## one Si atom replacing C in the vicinity of the SiO₂/4H-SiC(112̄0) interface, 0.3 Å into the 4H-SiC from interface 2, at a site bonded to 1 O + 3 Si
hybrid DFT (HSE06) results
remark: one site in one model; shallow levels aren't counted; includes a wider rearrangement of the stack; its depth differs with its charge
equilibrium charge state for EF = E_VBM of 4H-SiC: 2 e
equilibrium charge state at EF = EC in 4H-SiC: 0.00 e